DFT results

crystal  case  theory  remark  result
reaction Ru(C2H5)Cp(CO)2* + H* → Ru(C2H5)(CO)2* + CpH* on Ru(10-15)  -  harmonic transition-state theory on rev-vdW-DF2  this method missed its lab check on barriers; only an estimate, as no saddle converged  log10 of the forward rate constant in site⁻¹ s⁻¹ at 200 °C and unit coverages -4.2; log10 of the forward rate constant in site⁻¹ s⁻¹ at 300 °C and unit coverages -1.0; log10 of the forward rate constant in site⁻¹ s⁻¹ at 400 °C and unit coverages 1.3; log10 of the backward rate constant in site⁻¹ s⁻¹ at 300 °C and unit coverages -14.0
the reaction HCOOH* + O* → HCOO* + OH* on Mo(111)  -  harmonic transition-state theory on RPBE//rev-vdW-DF2  -  log10 of the forward rate constant in site⁻¹ s⁻¹ at 200 °C and unit coverages 13.0; log10 of the forward rate constant in site⁻¹ s⁻¹ at 300 °C and unit coverages 13.1; log10 of the forward rate constant in site⁻¹ s⁻¹ at 400 °C and unit coverages 13.1; log10 of the backward rate constant in site⁻¹ s⁻¹ at 300 °C and unit coverages 6.9
reaction of adsorbed RhCl(CO)$_{2}$ with adsorbed O to give adsorbed RhCl(CO) and adsorbed CO$_{2}$ on Rh(111) pre-covered with 9.9 O atoms per nm²  slab area 1.01 × 10⁻¹⁴ cm² per cell  harmonic transition-state theory on rev-vdW-DF2  this method missed its lab check on clean surfaces' barriers; the layer rearranges into a higher form than its reference, and a lower one may exist; the search may have missed a lower arrangement of the layer; the barrier may be too low, as DFT didn't follow the whole path; DFT didn't follow the whole path; may be too fast, as any rise to the separated fragments isn't counted  log10 of the forward rate constant in site⁻¹ s⁻¹ at 200 °C and unit coverages 1.5; log10 of the forward rate constant in site⁻¹ s⁻¹ at 300 °C and unit coverages 3.6; log10 of the forward rate constant in site⁻¹ s⁻¹ at 400 °C and unit coverages 5.0